Task: estimate the r2SCAN + defect scattering theory result for Ru_{Al} in CuAl (C2/m) (4i Wyckoff site of Al, closest atom Cu at a distance of 2.43 Å, unit cell with β = 125°) (remark: not checked against measurements).
Answer: residual resistivity in the dilute limit (averaged over directions) 26.0 μΩ cm per at.%, residual resistivity in the dilute limit (along a) 28.2 μΩ cm per at.%, residual resistivity in the dilute limit (along b) 22.5 μΩ cm per at.% and residual resistivity in the dilute limit (along c) 24.2 μΩ cm per at.%

Task: estimate the RPBE on r2SCAN geometries result for one impact of a neutral 25 eV H atom on adsorbate-free Cu(111) (incident perpendicular to a 0 K slab, targeted 0.1 Å from the uppermost Cu atom, undeflected path passing 0.10 Å from a top Cu atom and 1.36 Å from one 2.1 Å below the top, at the instant of peak force on the projectile) (remark: not checked against measurements; the pseudopotentials make the closest collision's repulsion too high; one trajectory, not a mean; leaves out the loss to the electrons, which may be larger).
Answer: potential energy (relative to the slab at rest and the projectile far away) 24.82 eV

Q: What does r2SCAN with HSE06 band edges + a polaron self-interaction correction give for Mg_{i} in HZO (P21) (alloy with ordered site occupancies) (remark: a lower state may be missing; a charge may not be stable)?
A: The zero phonon line (hole capture at charge +1) is 4.59 eV, the relaxation energy (hole capture at charge +1) is 1.10 eV, the mean phonon energy (hole capture at charge +1) is 59 meV, the lower bound on the Huang Rhys factor (hole capture at charge +1) is 18.5, the classical barrier to nonradiative capture (hole capture at charge +1) is 2.79 eV and the emission width at 300 K (hole capture at charge +1) is 0.66 eV.

Task: estimate the DFT-HSE06 result for a complex of two neighboring O_Se defects, one in each Se plane, in free-standing single-layer 2H-WSe2.
Answer: most stable charge with Fermi level in mid gap 0.00 e and only stable charge 0.00 e

Task: estimate the RPBE//r2SCAN+rVV10 result for the reaction H* + H* → H2(g) (recombinative desorption) at two bonded surface atoms (Ge-H and Sn-H) on Ge(110) surface with H termination (1.36 nm² supercell) (remark: r2SCAN+rVV10 missed its lab check on barriers; a higher saddle may lie on the way; the surface rearranged as it relaxed).
Answer: activation barrier 1.68 eV and reverse barrier (from the adsorbed products) 1.27 eV

Task: estimate the DFT-r2SCAN result for a Ga atom (bonded to 4 O at 1.81 to 1.88 Å) in amorphous InGaZnO4 (defect-free, quenched sample 7) (remark: such values missed their lab check; a learned potential made the glass).
Answer: quadrupole coupling C_Q of ⁷¹Ga 8.9 MHz and field-gradient asymmetry η 0.73

Task: estimate the B2GP-PLYP-D3(BJ)//ωB97X-D3(BJ) result for the gas-phase dissociation SiH2Ph → SiHPh + H (remark: not checked against measurements).
Answer: bond dissociation energy at 0 K 2.74 eV

Q: What does transition-state theory on optB88-vdW//r2SCAN+rVV10 give for the reaction AlMe2(OiPr) → AlMe2* + OiPr* (AlMe2(OiPr) = isopropoxodimethylaluminium) on Mo(110) (clean surface) (1.12 nm² surface unit cell, gas-phase pressure of 10 Pa) (remark: r2SCAN+rVV10 missed its lab check on sticking probabilities; a lower path may exist; other bonds change too; the product can fall back, so it assumes a further step that takes 1 s; with estimated vibrations)?
A: The log10 of the net rate per site in s⁻¹, ignoring competing reactions (150 °C) is -0.1, the log10 of the net rate per site in s⁻¹, ignoring competing reactions (250 °C) is -0.1, the log10 of the net rate per site in s⁻¹, ignoring competing reactions (350 °C) is -0.1 and the log10 of the net rate per site in s⁻¹, ignoring competing reactions (450 °C) is -0.1.

Task: estimate the B2GP-PLYP-D3(BJ)//ωB97X-D3(BJ) result for gaseous RuClBr2 (name: dibromochlororuthenium) (remark: not checked against measurements).
Answer: vertical ionization energy 9.12 eV, vertical electron affinity 2.97 eV, adiabatic electron affinity 3.64 eV and anion vertical detachment energy 4.11 eV

Q: What does HSE06-D3(BJ)//r2SCAN+rVV10 give for (cyclopentadienyl)tris(dimethylamido)hafnium adsorbed on a full inhibitor layer of methanethiol (bound by MeSH + OH* → CH3S* + H2O; 3.3 per nm²) on amorphous HfO2 with 6.7 OH per 100 Å² of surface (surface cell area 1.19 nm²) (remark: not checked against measurements; one patch of a glass that a learned potential made)?
A: The molecular adsorption energy (negative if bound) is -1.22 eV.

Task: estimate the B3LYP-D4/C-PCM with no outer waters result for [ZnF3(H2O)2]⁻ dissolved in water (trigonal bipyramidal, S = 0).
Answer: highest harmonic wavenumber 3836 cm-1

Q: What does RPBE//rev-vdW-DF2 give for the surface reaction Al(CH2CHCH2)I_ads → Al(CH2CHCH2)_ads + I_ads on NiAl(110), Al/Ni termination (remark: only an estimate, as no saddle converged)?
A: The activation barrier from the adsorbed reactant is 0.07 eV.

Q: What does transition-state theory on CCSD(T)//PBE0-D3(BJ) give for the gas-phase reaction SnMe3(OEt) → SnHMe3 + MeCHO (remark: not checked against measurements)?
A: The log10 of the high-pressure rate constant in s⁻¹ (200 °C) is -10.3, the log10 of the high-pressure rate constant in s⁻¹ (300 °C) is -6.1 and the log10 of the high-pressure rate constant in s⁻¹ (400 °C) is -3.2.

Task: estimate the ωB97M-V//ωB97X-D3(BJ) result for the gas-phase dissociation GaH(NMe2)2⁻ → Ga(NMe2)2 + H⁻ (remark: not checked against measurements; the ion is at best metastable).
Answer: dissociation energy at 0 K 2.70 eV

Q: What does transition-state theory on HSE06-D3(BJ)//r2SCAN+rVV10 give for Mo(CO)6 adsorbed on a full inhibitor layer of HCOOH (bound by HCOOH + NH2* → CHO2* + NH3; 4.3 per nm²), less one molecule per cell, on amorphous Si3N4 with 4.3 NH2 and 4.3 NH per nm² (1.16 nm² cell) (remark: not checked against measurements; one patch of a glass that a learned potential made; the slab has a lower form; with estimated vibrations)?
A: The Arrhenius activation energy of molecular desorption (250 °C) is 0.58 eV, the log10 of the rate constant of molecular desorption in s⁻¹ (150 °C) is 9.4, the log10 of the rate constant of molecular desorption in s⁻¹ (250 °C) is 10.8 and the log10 of the rate constant of molecular desorption in s⁻¹ (350 °C) is 11.7.

Task: estimate the RPBE result for LiPt7 (Fm-3m) (remark: not checked against measurements).
Answer: electron-phonon coupling constant λ 0.444, transport electron-phonon coupling constant λ_tr 0.456 and logarithmic average phonon energy ω_log 11.3 meV

Q: What does r2SCAN+rVV10 give for the reaction Si-CH3 + HCl → Si-Cl + CH4 of one molecule with one Si-CH3 bond in organosilicate glass (SiCOH) with one methyl group to three Si (modelled as Si30C10O55H30) (at one 1.84 Å bond picked for a low transition state, with the attacked Si bonded to 3 O and 1 C, and the leaving C to 3 H and 1 Si at angles of 111°, 111° and 111° to the bond) (remark: this method missed its lab check on reaction energies; the glass is a bond-switching model)?
A: The free energy of reaction (each gas at 1 bar, with the by-product removed to the gas, 25 °C) is -0.91 eV, the free energy of reaction (each gas at 1 bar, with the by-product removed to the gas, 400 °C) is -0.86 eV and the free energy of reaction (each gas at 1 bar, with the by-product removed to the gas, 900 °C) is -0.76 eV.

Q: What does r2SCAN+rVV10 on rescaled r2SCAN geometries give for the bound N–vacancy pair, with the vacancy on the Al site, in titanium aluminide (P4/mmm) (N adjacent to 1 Al and 4 Ti, including the cost of creating the Al vacancy, relative to gas-phase N2 and pure aluminum) (remark: not checked against measurements; run without spin, though r2SCAN would give the crystal moments)?
A: The solution energy (without zero-point energy) is -0.09 eV and the solution energy (with zero-point energy from r2SCAN) is -0.07 eV.

Task: estimate the harmonic transition-state theory on r2SCAN+rVV10//rev-vdW-DF2 result for the reaction Ru(C6H6)(chd)* → Ru(chd)* + C6H6* on Ru(0001) precovered with 7.5 H per nm² (1.59 nm² cell, chd: 1,3-cyclohexadiene) (remark: the same calculation in rev-vdW-DF2 missed its lab check on clean surfaces' barriers; the path may rise further; only an estimate, as no saddle converged; may be too fast, as any rise to the separated fragments isn't counted).
Answer: log10 of the forward rate constant in s⁻¹ (200 °C) 2.3, log10 of the forward rate constant in s⁻¹ (300 °C) 4.0 and log10 of the forward rate constant in s⁻¹ (400 °C) 5.3

Task: estimate the BEEF-vdW on rescaled rev-vdW-DF2 geometries result for substitutional Hf at a top-layer Si site of the Si-terminated NiSi2(111) surface (remark: the same calculation in rev-vdW-DF2 missed its lab check on pure metals).
Answer: substitution energy (Hf taken from solid Hf, Si returned to solid Si) 0.55 eV and segregation energy (from the like site 4.6 Å deep, negative if this site is favored) 0.46 eV

Q: What does DFT-HSE06 give for LaPtGe (I41md) (r2SCAN structure)?
A: The ballistic conductance per area (across the (001) plane) is 0.262 ×10¹⁵ S/m², the ballistic conductance per area (across the (100) plane) is 0.328 ×10¹⁵ S/m², the ballistic conductance per area (across the (110) plane) is 0.378 ×10¹⁵ S/m², the ballistic conductance per area (across the (101) plane) is 0.332 ×10¹⁵ S/m² and the ballistic conductance per area (across the (111) plane) is 0.377 ×10¹⁵ S/m².

Q: What does rev-vdW-DF2//r2SCAN+rVV10 give for the etch step (*Si)2(*SiF)SiF → the surface without it + SiF2(g) (SiF2 leaving, with its neighbour's F; once the site has reacted with 1 F2) on bare Si(100) slab with p(2×2) buckled dimer rows (1.18 nm² supercell) (remark: r2SCAN+rVV10 missed its lab check on barriers; for the first to leave a perfect terrace; it's only for a move to another site; other bonds change too; the saddle may be that of another motion)?
A: The overall barrier (largest rise from any state to a later one, desorption included) is 4.08 eV.

Q: What does ωB97M-V//ωB97X-D3(BJ) give for gaseous Mo(N(SiH3)2)(N(CH3)2)3?
A: The energy of the triplet relative to the singlet is 36.1 kJ/mol.

Q: What does rev-vdW-DF2 give for the surface reaction CH3NCH_ads → CH3N_ads + CH_ads at the N/Ti-terminated (100) surface of TiN (remark: not checked against measurements)?
A: The reaction energy (each species adsorbed separately) is 1.22 eV.

Task: estimate the B2GP-PLYP-D3(BJ)//ωB97X-D3(BJ) result for gaseous Mo(CO)4(PMe3) (name: tetracarbonyl(trimethylphosphine)molybdenum) (remark: not checked against measurements).
Answer: vertical ionization energy 7.70 eV, adiabatic ionization energy 7.46 eV, vertical electron affinity 1.22 eV, adiabatic electron affinity 1.41 eV and anion vertical detachment energy 1.66 eV

Q: What does PBEsol on r2SCAN+rVV10 geometries give for the Mo/o-Hf0.5Zr0.5O2/Mo stack in short circuit ((001)-oriented Pca2_1 film, (110)-oriented metal) (MFM stack with abrupt interfaces, single-domain ordered-alloy FE of 8 cation layers, BCC molybdenum strained to the FE lattice, P counted from nonpolar cubic fluorite) (remark: the same calculation in r2SCAN+rVV10 missed its lab check; includes any change in the interface's bonding)?
A: The change in the electron barrier on polarization switching (pointing away from the electrode minus toward it) is 0.21 eV.

Task: estimate the r2SCAN-D4/SMD//B3LYP-D4 result for the aq. reaction producing P(O)(OH)2(OSiH3) + SiH3(OH) from H3PO4 + SiH3(OSiH3) (undissociated species, c = 1 mol/L, pure H2O as implicit solvent only) (remark: checked against only a few measurements).
Answer: Gibbs energy of reaction at 25 °C 10.3 kJ/mol

Task: estimate the transition-state theory with Eckart tunneling on PBE0-D3(BJ)//ωB97X-D3(BJ) result for the gas-phase reaction CH3C(O)OH + cyclo[OSiH2OSiH2] → CH3C(O)OSiH2OSiH2OH (second reactant: a molecular model of a siloxane ring of two Si; surface modeled: silica) (remark: not checked against measurements; overstated, as the saddle lies below the reactants).
Answer: log10 of the rate constant in cm³ molecule⁻¹ s⁻¹ (100 °C, high-pressure limit) -10.1, log10 of the rate constant in cm³ molecule⁻¹ s⁻¹ (200 °C, high-pressure limit) -11.0, log10 of the rate constant in cm³ molecule⁻¹ s⁻¹ (300 °C, high-pressure limit) -11.6 and log10 of the rate constant in cm³ molecule⁻¹ s⁻¹ (400 °C, high-pressure limit) -12.0

Q: What does a collision-limit estimate on r2SCAN-D4//PBE0-D3(BJ) give for the gas-phase reaction MoO2Cl2(NHMe2) → MoO2Cl2 + HNMe2 (remark: not checked against measurements)?
A: The log10 of an upper bound on the high-pressure rate constant in s⁻¹ (200 °C) is 9.1, the log10 of an upper bound on the high-pressure rate constant in s⁻¹ (300 °C) is 10.8 and the log10 of an upper bound on the high-pressure rate constant in s⁻¹ (400 °C) is 12.0.

Task: estimate the DFT-r2SCAN result for Cl substituting for Cu at the Σ5 (310)[001] symmetric tilt grain boundary in θ-CuAl2 (one solute atom per 0.91 nm²) (remark: not checked against measurements).
Answer: Rice-Wang change in the work of separation per solute atom (negative if embrittling) (solute at its most stable site on either fracture surface) -3.40 eV, change in the work of separation per area (solute at its most stable site on either fracture surface) -0.60 J/m² and free-surface segregation energy from a substitutional site in bulk CuAl2 (negative if bound) (solute at its most stable site on either fracture surface) -4.02 eV

Q: What does optB88-vdW//rev-vdW-DF2 give for the reaction Ti(N(CH3)2)2Cl2* + H* → Ti(N(CH3)2)2Cl* + HCl* on Si-terminated C54-TiSi2(111) (remark: this method puts whole depositions too far uphill)?
A: The reaction energy (each species adsorbed separately) is 1.60 eV.

Q: What does HSE06 on r2SCAN+rVV10 geometries give for P42/nmc tetragonal HfO2:(Sc,F), Sc on 12.5% of cation sites, F on 6.25% of anion sites (cell and ions relaxed to zero stress, single Hf28Sc4O60F4 SQS cell) (remark: the same calculation in r2SCAN+rVV10 missed its lab check; the tetragonal cell is distorted, and is tetragonal only on average)?
A: The energy relative to the polar Pca21 phase is 44.7 meV per formula unit.